Relaxed structures from a DFT study of these cases:
- a 2-atom Ta cluster on TiN(111), with a full layer of F in the places of the next N
- a single Ta adatom on TiN(111), with a full layer of F in the places of the next N
- a 3-atom Ta cluster on TiN(111), with a full layer of F in the places of the next N

They can include metastable forms and reference structures, such as a clean host or a free molecule. Learned potentials proposed many of the starting structures, and made any amorphous part.

A slab (F12N36O12TaTi48, net moment 0.2 μB), relaxed in r2SCAN+rVV10 with the first 48 atoms held:
109
Lattice="10.3475 0 0 -5.1737 8.9612 0 0 0 27.9" pbc="T T F"
O 1.725 0 2
O 6.898 0 2
O -0.862 1.494 2
O 4.311 1.494 2
O 1.725 2.987 2
O 6.898 2.987 2
O -0.862 4.481 2
O 4.311 4.481 2
O -3.449 5.974 2
O 1.725 5.974 2
O -0.862 7.468 2
O 4.311 7.468 2
Ti 3.449 0 2.95
Ti 8.623 0 2.95
Ti 0.862 1.494 2.95
Ti 6.036 1.494 2.95
Ti -1.725 2.987 2.95
Ti 3.449 2.987 2.95
Ti 0.862 4.481 2.95
Ti 6.036 4.481 2.95
Ti -1.725 5.974 2.95
Ti 3.449 5.974 2.95
Ti -4.312 7.468 2.95
Ti 0.862 7.468 2.95
N 0 0 4.17
N 5.174 0 4.17
N 2.587 1.494 4.17
N 7.761 1.494 4.17
N 0 2.987 4.17
N 5.174 2.987 4.17
N -2.587 4.481 4.17
N 2.587 4.481 4.17
N 0 5.974 4.17
N 5.174 5.974 4.17
N -2.587 7.468 4.17
N 2.587 7.468 4.17
Ti 1.725 0 5.389
Ti 6.898 0 5.389
Ti -0.862 1.494 5.389
Ti 4.311 1.494 5.389
Ti 1.725 2.987 5.389
Ti 6.898 2.987 5.389
Ti -0.862 4.481 5.389
Ti 4.311 4.481 5.389
Ti -3.449 5.974 5.389
Ti 1.725 5.974 5.389
Ti -0.862 7.468 5.389
Ti 4.311 7.468 5.389
N 3.45 0.003 6.619
N 8.613 0.007 6.628
N 0.853 1.494 6.626
N 6.025 1.499 6.617
N 3.455 2.985 6.624
N 8.62 2.977 6.63
N 0.871 4.459 6.622
N 6.042 4.487 6.622
N -1.715 5.978 6.609
N 3.445 5.974 6.621
N -4.309 7.49 6.61
N 0.864 7.46 6.621
Ti 5.182 6.012 7.834
Ti -2.588 7.449 7.846
Ti 5.201 0.003 7.855
Ti 10.33 0.015 7.881
Ti 2.567 1.506 7.856
Ti 7.721 1.493 7.874
Ti -0.01 2.968 7.895
Ti 5.198 3.005 7.858
Ti -2.564 4.494 7.851
Ti 2.594 4.479 7.86
Ti 0.015 5.944 7.852
Ti 2.585 7.462 7.872
N 4.323 1.5 9.009
N -3.438 5.997 9.026
N 1.705 0.018 9.085
N 6.864 0.036 9.099
N -0.823 1.49 9.139
N 6.859 2.94 9.121
N 1.737 2.962 9.126
N -0.845 4.466 9.057
N 4.319 4.487 9.075
N 1.712 5.987 9.079
N -0.854 7.432 9.054
N 4.304 7.48 9.059
Ti 3.451 0.003 10.136
Ti 8.6 2.997 10.143
Ti 6.072 4.532 10.115
Ti -1.722 5.931 10.144
Ti 3.45 5.987 10.135
Ti 6.023 7.462 10.146
Ti 0.867 4.481 10.162
Ti 0.841 7.503 10.19
Ti 3.412 8.955 10.155
Ti 3.47 2.881 10.288
Ti 5.858 1.372 10.443
Ti 1.053 1.48 10.452
F 7.783 1.51 11.382
F -0.062 3.037 11.405
F 5.268 3.24 11.404
F -2.578 4.483 11.409
F 2.598 4.564 11.371
F -0.007 5.983 11.402
F 5.161 5.987 11.382
F -2.646 7.308 11.361
F 2.569 7.448 11.418
F 5.088 8.877 11.384
Ta 3.45 1.263 12.33
F 5.404 1.137 12.602
F 1.538 1.336 12.638

A slab (F12N36O12TaTi48, net moment 0.5 μB), relaxed in r2SCAN+rVV10 with the first 48 atoms held:
109
Lattice="10.3475 0 0 -5.1737 8.9612 0 0 0 27.9" pbc="T T F"
O 1.725 0 2
O 6.898 0 2
O -0.862 1.494 2
O 4.311 1.494 2
O 1.725 2.987 2
O 6.898 2.987 2
O -0.862 4.481 2
O 4.311 4.481 2
O -3.449 5.974 2
O 1.725 5.974 2
O -0.862 7.468 2
O 4.311 7.468 2
Ti 3.449 0 2.95
Ti 8.623 0 2.95
Ti 0.862 1.494 2.95
Ti 6.036 1.494 2.95
Ti -1.725 2.987 2.95
Ti 3.449 2.987 2.95
Ti 0.862 4.481 2.95
Ti 6.036 4.481 2.95
Ti -1.725 5.974 2.95
Ti 3.449 5.974 2.95
Ti -4.312 7.468 2.95
Ti 0.862 7.468 2.95
N 0 0 4.17
N 5.174 0 4.17
N 2.587 1.494 4.17
N 7.761 1.494 4.17
N 0 2.987 4.17
N 5.174 2.987 4.17
N -2.587 4.481 4.17
N 2.587 4.481 4.17
N 0 5.974 4.17
N 5.174 5.974 4.17
N -2.587 7.468 4.17
N 2.587 7.468 4.17
Ti 1.725 0 5.389
Ti 6.898 0 5.389
Ti -0.862 1.494 5.389
Ti 4.311 1.494 5.389
Ti 1.725 2.987 5.389
Ti 6.898 2.987 5.389
Ti -0.862 4.481 5.389
Ti 4.311 4.481 5.389
Ti -3.449 5.974 5.389
Ti 1.725 5.974 5.389
Ti -0.862 7.468 5.389
Ti 4.311 7.468 5.389
N 3.456 0.002 6.623
N 8.624 0.005 6.624
N 0.859 1.495 6.626
N 6.029 1.488 6.623
N 3.447 2.987 6.62
N 8.611 2.987 6.619
N 0.865 4.471 6.614
N 6.039 4.486 6.625
N -1.729 5.98 6.628
N 3.458 5.966 6.614
N -4.301 7.475 6.625
N 0.866 7.464 6.625
Ti 5.185 2.993 7.849
Ti 0.004 5.954 7.849
Ti 0 0.001 7.88
Ti 2.583 1.476 7.861
Ti 7.749 1.495 7.863
Ti -0.023 2.991 7.857
Ti 2.579 4.491 7.867
Ti 7.755 4.483 7.89
Ti 5.185 5.988 7.864
Ti -2.572 7.49 7.877
Ti 2.607 7.452 7.851
Ti 0.006 8.937 7.864
N 4.311 1.476 9.016
N 1.754 0.001 9.103
N 6.891 0.006 9.088
N -0.839 1.498 9.091
N 1.708 2.996 9.074
N 6.89 2.976 9.082
N -0.872 4.473 9.056
N 4.312 4.487 9.08
N 1.733 5.964 9.05
N 6.887 5.96 9.101
N -0.881 7.516 9.133
N 4.321 7.469 9.062
Ti -1.711 5.965 10.148
Ti 0.891 7.43 10.14
Ti 3.451 8.956 10.147
Ti 0.916 1.497 10.205
Ti 5.956 1.562 10.248
Ti 3.464 2.956 10.192
Ti 8.615 2.99 10.168
Ti 6 4.408 10.238
Ti 0.832 4.496 10.154
Ti 3.458 5.993 10.16
Ti -4.314 7.472 10.165
Ti 3.407 0.174 10.395
F -0.004 0.017 11.422
F 7.812 1.46 11.383
F 0 2.986 11.412
F -2.572 4.501 11.423
F 2.505 4.596 11.357
F -0.006 5.978 11.417
F 5.179 5.985 11.408
F -2.603 7.392 11.369
F 2.603 7.475 11.407
F 0.169 8.857 11.439
Ta 4.357 2.186 12.457
F 3.267 0.558 12.555
F 4.507 3.787 13.403

A slab (F12N36O12TaTi48, net moment 1 μB), relaxed in RPBE with the first 48 atoms held:
109
Lattice="10.3475 0 0 -5.1737 8.9612 0 0 0 27.9" pbc="T T F"
O 1.725 0 2
O 6.898 0 2
O -0.862 1.494 2
O 4.311 1.494 2
O 1.725 2.987 2
O 6.898 2.987 2
O -0.862 4.481 2
O 4.311 4.481 2
O -3.449 5.974 2
O 1.725 5.974 2
O -0.862 7.468 2
O 4.311 7.468 2
Ti 3.449 0 2.95
Ti 8.623 0 2.95
Ti 0.862 1.494 2.95
Ti 6.036 1.494 2.95
Ti -1.725 2.987 2.95
Ti 3.449 2.987 2.95
Ti 0.862 4.481 2.95
Ti 6.036 4.481 2.95
Ti -1.725 5.974 2.95
Ti 3.449 5.974 2.95
Ti -4.312 7.468 2.95
Ti 0.862 7.468 2.95
N 0 0 4.17
N 5.174 0 4.17
N 2.587 1.494 4.17
N 7.761 1.494 4.17
N 0 2.987 4.17
N 5.174 2.987 4.17
N -2.587 4.481 4.17
N 2.587 4.481 4.17
N 0 5.974 4.17
N 5.174 5.974 4.17
N -2.587 7.468 4.17
N 2.587 7.468 4.17
Ti 1.725 0 5.389
Ti 6.898 0 5.389
Ti -0.862 1.494 5.389
Ti 4.311 1.494 5.389
Ti 1.725 2.987 5.389
Ti 6.898 2.987 5.389
Ti -0.862 4.481 5.389
Ti 4.311 4.481 5.389
Ti -3.449 5.974 5.389
Ti 1.725 5.974 5.389
Ti -0.862 7.468 5.389
Ti 4.311 7.468 5.389
N 8.618 0.002 6.658
N 0.858 1.493 6.661
N 6.032 1.496 6.659
N 3.45 2.987 6.658
N 8.623 2.985 6.659
N 0.867 4.473 6.659
N 6.04 4.488 6.657
N -1.722 5.979 6.656
N 3.446 5.973 6.66
N -4.308 7.478 6.655
N 0.865 7.463 6.658
N -1.727 8.96 6.654
Ti 10.331 0.003 7.925
Ti 2.582 1.497 7.914
Ti 7.755 1.496 7.92
Ti -0.002 2.981 7.932
Ti 5.181 3.005 7.9
Ti -2.579 4.485 7.921
Ti 2.592 4.477 7.928
Ti 0.007 5.961 7.91
Ti 5.178 5.995 7.905
Ti -2.587 7.465 7.928
Ti 2.588 7.468 7.929
Ti 0.001 8.953 7.912
N 4.309 1.501 9.09
N -0.861 7.463 9.15
N 4.307 7.474 9.148
N 6.89 0.009 9.165
N -0.845 1.491 9.168
N 1.735 2.985 9.171
N 6.878 2.971 9.178
N -0.861 4.475 9.153
N 4.31 4.474 9.165
N -3.443 5.978 9.153
N 1.71 5.989 9.17
N -3.439 8.959 9.175
Ti 3.499 0.041 10.326
Ti 8.623 0.006 10.269
Ti 0.907 1.494 10.312
Ti 5.958 1.451 10.307
Ti 3.445 2.9 10.338
Ti 8.621 2.975 10.26
Ti 0.854 4.476 10.272
Ti 6.032 4.501 10.253
Ti -1.701 5.979 10.264
Ti 3.455 5.98 10.254
Ti 0.838 7.494 10.297
Ti 6.021 7.467 10.264
F 7.736 1.487 11.549
F -2.582 4.474 11.548
F 2.585 4.539 11.544
F -2.637 7.363 11.532
F 10.332 0.001 11.571
F -0.014 2.983 11.586
F 5.231 3.07 11.645
F 0.01 5.982 11.588
F 5.162 5.977 11.571
F 2.561 7.479 11.57
Ta 3.667 1.282 12.72
F 2.13 0.694 13.615
F 5.365 1.122 13.557

A slab (F12N36O12TaTi48), relaxed in PBEsol with the first 48 atoms held:
109
Lattice="10.3475 0 0 -5.1737 8.9612 0 0 0 27.9" pbc="T T F"
O 1.725 0 2
O 6.898 0 2
O -0.862 1.494 2
O 4.311 1.494 2
O 1.725 2.987 2
O 6.898 2.987 2
O -0.862 4.481 2
O 4.311 4.481 2
O -3.449 5.974 2
O 1.725 5.974 2
O -0.862 7.468 2
O 4.311 7.468 2
Ti 3.449 0 2.95
Ti 8.623 0 2.95
Ti 0.862 1.494 2.95
Ti 6.036 1.494 2.95
Ti -1.725 2.987 2.95
Ti 3.449 2.987 2.95
Ti 0.862 4.481 2.95
Ti 6.036 4.481 2.95
Ti -1.725 5.974 2.95
Ti 3.449 5.974 2.95
Ti -4.312 7.468 2.95
Ti 0.862 7.468 2.95
N 0 0 4.17
N 5.174 0 4.17
N 2.587 1.494 4.17
N 7.761 1.494 4.17
N 0 2.987 4.17
N 5.174 2.987 4.17
N -2.587 4.481 4.17
N 2.587 4.481 4.17
N 0 5.974 4.17
N 5.174 5.974 4.17
N -2.587 7.468 4.17
N 2.587 7.468 4.17
Ti 1.725 0 5.389
Ti 6.898 0 5.389
Ti -0.862 1.494 5.389
Ti 4.311 1.494 5.389
Ti 1.725 2.987 5.389
Ti 6.898 2.987 5.389
Ti -0.862 4.481 5.389
Ti 4.311 4.481 5.389
Ti -3.449 5.974 5.389
Ti 1.725 5.974 5.389
Ti -0.862 7.468 5.389
Ti 4.311 7.468 5.389
N 3.451 0.002 6.602
N 8.616 0.008 6.617
N 0.854 1.495 6.614
N 6.029 1.498 6.607
N 3.453 2.988 6.612
N 8.622 2.977 6.619
N 0.87 4.46 6.608
N 6.042 4.488 6.608
N -1.717 5.975 6.599
N 3.444 5.974 6.61
N -4.311 7.489 6.598
N 0.864 7.46 6.607
Ti 5.201 0.001 7.83
Ti 2.574 1.505 7.828
Ti 5.196 3.003 7.832
Ti -2.57 4.489 7.831
Ti 2.59 4.476 7.843
Ti 0.012 5.947 7.829
Ti 5.182 6.01 7.812
Ti -2.589 7.454 7.821
Ti 2.581 7.47 7.849
Ti 10.335 0.017 7.862
Ti 7.726 1.492 7.856
Ti -0.004 2.968 7.874
N 4.321 1.492 8.968
N -0.848 4.467 9.031
N 4.321 4.496 9.039
N -3.437 5.995 9.001
N 1.714 5.983 9.044
N -0.848 7.434 9.023
N 4.306 7.481 9.035
N 1.703 0.025 9.052
N 6.86 0.036 9.08
N -0.819 1.491 9.112
N 6.855 2.939 9.096
N 1.739 2.96 9.098
Ti 8.602 2.995 10.105
Ti 0.867 4.481 10.125
Ti 6.061 4.53 10.079
Ti -1.72 5.947 10.104
Ti 3.445 5.985 10.097
Ti 0.855 7.474 10.13
Ti 6.032 7.467 10.11
Ti -1.73 8.958 10.065
Ti 3.414 8.958 10.118
Ti 3.488 2.906 10.204
Ti 5.87 1.415 10.353
Ti 1.035 1.483 10.37
F 7.783 1.509 11.348
F 2.595 4.565 11.339
F 5.159 5.992 11.342
F -2.644 7.307 11.336
F -0.058 3.039 11.367
F 5.262 3.251 11.391
F -2.575 4.49 11.362
F -0.006 5.985 11.368
F 2.566 7.459 11.38
F 5.09 8.877 11.351
Ta 3.449 1.271 12.239
F 5.395 1.109 12.511
F 1.551 1.353 12.573

A slab (F12N36O12TaTi48), relaxed in r2SCAN+rVV10 with the first 48 atoms held:
109
Lattice="10.3475 0 0 -5.1737 8.9612 0 0 0 27.9" pbc="T T F"
O 1.725 0 2
O 6.898 0 2
O -0.862 1.494 2
O 4.311 1.494 2
O 1.725 2.987 2
O 6.898 2.987 2
O -0.862 4.481 2
O 4.311 4.481 2
O -3.449 5.974 2
O 1.725 5.974 2
O -0.862 7.468 2
O 4.311 7.468 2
Ti 3.449 0 2.95
Ti 8.623 0 2.95
Ti 0.862 1.494 2.95
Ti 6.036 1.494 2.95
Ti -1.725 2.987 2.95
Ti 3.449 2.987 2.95
Ti 0.862 4.481 2.95
Ti 6.036 4.481 2.95
Ti -1.725 5.974 2.95
Ti 3.449 5.974 2.95
Ti -4.312 7.468 2.95
Ti 0.862 7.468 2.95
N 0 0 4.17
N 5.174 0 4.17
N 2.587 1.494 4.17
N 7.761 1.494 4.17
N 0 2.987 4.17
N 5.174 2.987 4.17
N -2.587 4.481 4.17
N 2.587 4.481 4.17
N 0 5.974 4.17
N 5.174 5.974 4.17
N -2.587 7.468 4.17
N 2.587 7.468 4.17
Ti 1.725 0 5.389
Ti 6.898 0 5.389
Ti -0.862 1.494 5.389
Ti 4.311 1.494 5.389
Ti 1.725 2.987 5.389
Ti 6.898 2.987 5.389
Ti -0.862 4.481 5.389
Ti 4.311 4.481 5.389
Ti -3.449 5.974 5.389
Ti 1.725 5.974 5.389
Ti -0.862 7.468 5.389
Ti 4.311 7.468 5.389
N 8.622 0 6.633
N 0.858 1.498 6.62
N 6.031 1.481 6.623
N 3.451 2.984 6.614
N 8.606 2.982 6.624
N 0.858 4.472 6.613
N 6.035 4.487 6.621
N -1.724 5.975 6.633
N 3.459 5.973 6.613
N -4.299 7.479 6.624
N 0.867 7.46 6.632
N -1.712 8.959 6.623
Ti 2.573 4.505 7.849
Ti 0.005 0.01 7.87
Ti 2.574 1.463 7.853
Ti 7.738 1.482 7.88
Ti -0.03 2.991 7.86
Ti 5.207 2.983 7.854
Ti 7.749 4.482 7.87
Ti 0.005 5.951 7.867
Ti 5.186 6.002 7.86
Ti -2.566 7.482 7.88
Ti 2.604 7.451 7.866
Ti 0.016 8.933 7.876
N 4.329 1.464 9.026
N 1.689 2.988 9.025
N 4.328 4.512 9.025
N 1.732 5.961 9.039
N 1.751 0.01 9.069
N 6.872 0.03 9.14
N -0.837 1.502 9.107
N 6.877 2.969 9.069
N -0.828 4.468 9.098
N 6.878 5.957 9.107
N 4.305 7.432 9.098
N -0.875 7.506 9.14
Ti 3.452 2.982 10.068
Ti -1.722 5.952 10.148
Ti 3.467 8.948 10.148
Ti 0.954 1.519 10.222
Ti 8.572 2.998 10.164
Ti 5.968 4.413 10.222
Ti 0.938 4.47 10.218
Ti 3.42 5.903 10.218
Ti 0.898 7.406 10.167
Ti -4.295 7.516 10.164
Ti 3.392 0.16 10.36
Ti 5.926 1.623 10.359
F 0.004 0.034 11.431
F 7.818 1.456 11.383
F -0.05 2.993 11.396
F 7.729 4.494 11.431
F -0.006 5.937 11.428
F 5.194 6.021 11.395
F -2.584 7.399 11.384
F 2.622 7.454 11.428
F 0.069 8.843 11.4
Ta 3.758 2.455 12.503
F 3.049 0.662 12.564
F 5.667 2.177 12.562
F 2.973 3.814 13.523

A slab (F12N36O12TaTi48), relaxed in RPBE with the first 48 atoms held:
109
Lattice="10.3475 0 0 -5.1737 8.9612 0 0 0 27.9" pbc="T T F"
O 1.725 0 2
O 6.898 0 2
O -0.862 1.494 2
O 4.311 1.494 2
O 1.725 2.987 2
O 6.898 2.987 2
O -0.862 4.481 2
O 4.311 4.481 2
O -3.449 5.974 2
O 1.725 5.974 2
O -0.862 7.468 2
O 4.311 7.468 2
Ti 3.449 0 2.95
Ti 8.623 0 2.95
Ti 0.862 1.494 2.95
Ti 6.036 1.494 2.95
Ti -1.725 2.987 2.95
Ti 3.449 2.987 2.95
Ti 0.862 4.481 2.95
Ti 6.036 4.481 2.95
Ti -1.725 5.974 2.95
Ti 3.449 5.974 2.95
Ti -4.312 7.468 2.95
Ti 0.862 7.468 2.95
N 0 0 4.17
N 5.174 0 4.17
N 2.587 1.494 4.17
N 7.761 1.494 4.17
N 0 2.987 4.17
N 5.174 2.987 4.17
N -2.587 4.481 4.17
N 2.587 4.481 4.17
N 0 5.974 4.17
N 5.174 5.974 4.17
N -2.587 7.468 4.17
N 2.587 7.468 4.17
Ti 1.725 0 5.389
Ti 6.898 0 5.389
Ti -0.862 1.494 5.389
Ti 4.311 1.494 5.389
Ti 1.725 2.987 5.389
Ti 6.898 2.987 5.389
Ti -0.862 4.481 5.389
Ti 4.311 4.481 5.389
Ti -3.449 5.974 5.389
Ti 1.725 5.974 5.389
Ti -0.862 7.468 5.389
Ti 4.311 7.468 5.389
N 3.449 2.987 6.645
N 8.623 0 6.669
N 0.855 1.499 6.655
N 6.035 1.484 6.655
N 8.612 2.987 6.662
N 0.855 4.475 6.654
N 6.035 4.49 6.655
N -1.724 5.974 6.669
N 3.458 5.978 6.655
N -4.306 7.477 6.662
N 0.868 7.458 6.662
N -1.716 8.957 6.655
Ti 0.001 0.012 7.926
Ti 2.575 1.472 7.901
Ti 7.748 1.49 7.93
Ti -0.023 2.987 7.92
Ti 5.199 2.986 7.901
Ti 2.574 4.502 7.901
Ti 7.749 4.486 7.926
Ti 0.002 5.961 7.929
Ti 5.186 5.994 7.92
Ti -2.577 7.476 7.93
Ti 2.597 7.459 7.929
Ti 0.011 8.942 7.916
N 1.734 0.015 9.141
N 4.323 1.474 9.1
N 1.702 2.987 9.104
N 6.881 2.986 9.141
N 4.323 4.501 9.104
N 1.734 5.959 9.14
N 6.877 0.015 9.196
N -0.839 1.505 9.194
N -0.838 4.469 9.194
N 6.877 5.96 9.194
N 4.309 7.441 9.194
N -0.864 7.494 9.196
Ti 3.45 2.986 10.168
Ti 8.625 -0.001 10.264
Ti 3.439 0.085 10.326
Ti 0.94 1.522 10.323
Ti 5.968 1.545 10.326
Ti 8.568 2.989 10.277
Ti 5.973 4.427 10.323
Ti 0.939 4.452 10.323
Ti 3.435 5.893 10.324
Ti -1.725 5.972 10.264
Ti 0.891 7.419 10.278
Ti -4.285 7.516 10.277
F 0.008 0.036 11.584
F 7.727 1.483 11.58
F -0.059 2.987 11.574
F 7.725 4.491 11.584
F 0.008 5.938 11.584
F 5.203 6.025 11.574
F 2.614 7.443 11.584
F -2.56 7.492 11.58
F 0.032 8.907 11.577
Ta 3.463 2.965 12.824
F 2.582 1.413 13.441
F 5.248 2.955 13.44
F 2.576 4.5 13.471

A slab (F12N36O12TaTi48), relaxed in PBEsol with the first 48 atoms held:
109
Lattice="10.3475 0 0 -5.1737 8.9612 0 0 0 27.9" pbc="T T F"
O 1.725 0 2
O 6.898 0 2
O -0.862 1.494 2
O 4.311 1.494 2
O 1.725 2.987 2
O 6.898 2.987 2
O -0.862 4.481 2
O 4.311 4.481 2
O -3.449 5.974 2
O 1.725 5.974 2
O -0.862 7.468 2
O 4.311 7.468 2
Ti 3.449 0 2.95
Ti 8.623 0 2.95
Ti 0.862 1.494 2.95
Ti 6.036 1.494 2.95
Ti -1.725 2.987 2.95
Ti 3.449 2.987 2.95
Ti 0.862 4.481 2.95
Ti 6.036 4.481 2.95
Ti -1.725 5.974 2.95
Ti 3.449 5.974 2.95
Ti -4.312 7.468 2.95
Ti 0.862 7.468 2.95
N 0 0 4.17
N 5.174 0 4.17
N 2.587 1.494 4.17
N 7.761 1.494 4.17
N 0 2.987 4.17
N 5.174 2.987 4.17
N -2.587 4.481 4.17
N 2.587 4.481 4.17
N 0 5.974 4.17
N 5.174 5.974 4.17
N -2.587 7.468 4.17
N 2.587 7.468 4.17
Ti 1.725 0 5.389
Ti 6.898 0 5.389
Ti -0.862 1.494 5.389
Ti 4.311 1.494 5.389
Ti 1.725 2.987 5.389
Ti 6.898 2.987 5.389
Ti -0.862 4.481 5.389
Ti 4.311 4.481 5.389
Ti -3.449 5.974 5.389
Ti 1.725 5.974 5.389
Ti -0.862 7.468 5.389
Ti 4.311 7.468 5.389
N 8.622 0.001 6.622
N 0.856 1.495 6.61
N 6.035 1.483 6.614
N 3.45 2.985 6.601
N 8.609 2.983 6.611
N 0.857 4.476 6.604
N 6.038 4.487 6.61
N -1.725 5.976 6.622
N 3.456 5.976 6.604
N -4.301 7.478 6.611
N 0.865 7.464 6.618
N -1.714 8.957 6.614
Ti 0.007 0.006 7.848
Ti 2.575 1.468 7.829
Ti -0.021 2.99 7.837
Ti 5.202 2.985 7.829
Ti 2.574 4.502 7.826
Ti 7.753 4.478 7.848
Ti 0.008 5.96 7.845
Ti 5.182 5.994 7.837
Ti 2.595 7.454 7.845
Ti 7.742 1.489 7.859
Ti -2.573 7.482 7.859
Ti 0.011 8.943 7.851
N 4.326 1.468 9
N 1.694 2.991 9.006
N 4.324 4.509 9.005
N 1.736 5.955 9.019
N 1.749 0.016 9.054
N 6.868 0.032 9.113
N -0.845 1.504 9.072
N 6.872 2.974 9.054
N -0.835 4.468 9.061
N 6.881 5.964 9.072
N 4.309 7.438 9.061
N -0.875 7.51 9.113
Ti 3.455 2.977 10.007
Ti 8.579 2.997 10.128
Ti -1.723 5.952 10.111
Ti 0.898 7.406 10.128
Ti -4.298 7.511 10.128
Ti 3.468 8.949 10.111
Ti 0.914 1.521 10.156
Ti 5.987 4.45 10.156
Ti 0.898 4.471 10.153
Ti 3.44 5.939 10.153
Ti 3.413 0.132 10.287
Ti 5.94 1.591 10.288
F 0.009 0.027 11.393
F 7.824 1.462 11.351
F -0.039 2.994 11.369
F 7.733 4.487 11.393
F 0.002 5.942 11.392
F 5.188 6.011 11.369
F -2.591 7.397 11.351
F 2.614 7.45 11.392
F 0.069 8.842 11.372
Ta 3.764 2.442 12.449
F 3.034 0.667 12.517
F 5.666 2.187 12.518
F 2.973 3.813 13.439

A slab (F12N36O12Ta2Ti48, net moment 0.5 μB), relaxed in r2SCAN+rVV10 with the first 48 atoms held:
110
Lattice="10.3475 0 0 -5.1737 8.9612 0 0 0 27.9" pbc="T T F"
O 1.725 0 2
O 6.898 0 2
O -0.862 1.494 2
O 4.311 1.494 2
O 1.725 2.987 2
O 6.898 2.987 2
O -0.862 4.481 2
O 4.311 4.481 2
O -3.449 5.974 2
O 1.725 5.974 2
O -0.862 7.468 2
O 4.311 7.468 2
Ti 3.449 0 2.95
Ti 8.623 0 2.95
Ti 0.862 1.494 2.95
Ti 6.036 1.494 2.95
Ti -1.725 2.987 2.95
Ti 3.449 2.987 2.95
Ti 0.862 4.481 2.95
Ti 6.036 4.481 2.95
Ti -1.725 5.974 2.95
Ti 3.449 5.974 2.95
Ti -4.312 7.468 2.95
Ti 0.862 7.468 2.95
N 0 0 4.17
N 5.174 0 4.17
N 2.587 1.494 4.17
N 7.761 1.494 4.17
N 0 2.987 4.17
N 5.174 2.987 4.17
N -2.587 4.481 4.17
N 2.587 4.481 4.17
N 0 5.974 4.17
N 5.174 5.974 4.17
N -2.587 7.468 4.17
N 2.587 7.468 4.17
Ti 1.725 0 5.389
Ti 6.898 0 5.389
Ti -0.862 1.494 5.389
Ti 4.311 1.494 5.389
Ti 1.725 2.987 5.389
Ti 6.898 2.987 5.389
Ti -0.862 4.481 5.389
Ti 4.311 4.481 5.389
Ti -3.449 5.974 5.389
Ti 1.725 5.974 5.389
Ti -0.862 7.468 5.389
Ti 4.311 7.468 5.389
N 3.457 0.005 6.626
N 0.859 1.491 6.621
N 6.041 1.49 6.615
N 3.444 3 6.618
N 8.615 2.983 6.617
N 0.847 4.483 6.615
N 6.031 4.481 6.614
N -1.741 5.988 6.617
N 3.451 5.971 6.621
N -4.304 7.466 6.622
N 0.865 7.475 6.632
N 3.461 8.945 6.632
Ti 2.584 1.505 7.83
Ti 7.758 1.467 7.838
Ti 5.153 2.949 7.841
Ti -2.571 4.493 7.845
Ti -0.027 5.983 7.829
Ti 5.195 0.021 7.895
Ti -0.007 2.974 7.854
Ti 2.545 4.491 7.858
Ti 5.168 5.996 7.863
Ti 2.589 7.445 7.87
Ti -2.577 7.503 7.887
Ti -5.142 8.949 7.886
N 6.893 2.964 8.977
N 4.299 4.483 9.016
N 6.883 0.03 9.122
N -0.854 1.485 9.075
N 4.354 1.512 9.101
N 1.756 3.008 9.085
N -0.885 4.486 9.05
N -3.454 6 9.061
N 1.738 5.971 9.088
N -0.881 7.444 9.1
N 4.318 7.475 9.115
N -3.473 8.923 9.121
Ti 3.45 0.056 10.137
Ti 0.899 1.516 10.138
Ti 0.794 4.507 10.143
Ti 6.04 4.454 10.124
Ti 0.85 7.44 10.139
Ti 8.618 0.018 10.174
Ti 3.523 3.033 10.21
Ti 8.549 3.007 10.17
Ti -1.804 5.895 10.253
Ti 3.578 5.926 10.291
Ti 6.12 1.616 10.394
Ti 5.992 7.344 10.371
F -0.024 8.905 11.344
F -0.032 0.128 11.387
F 2.614 1.527 11.419
F 0.04 2.965 11.356
F 2.43 4.452 11.365
F -0.009 5.988 11.411
F -2.444 7.534 11.372
F 2.534 7.497 11.404
Ta 7.195 3.54 12.424
F 6.273 1.811 12.53
Ta 5.13 5.335 12.52
F 5.875 7.079 12.689
F -1.855 4.462 13.432
F 3.93 4.367 13.589
